compound, symmetry, theory, volume [Å³/atom]
Ge12Ni7O32Sr, Cm, r2SCAN+U, 10.5
As3Ge3K, Pnma, r2SCANh, 26.9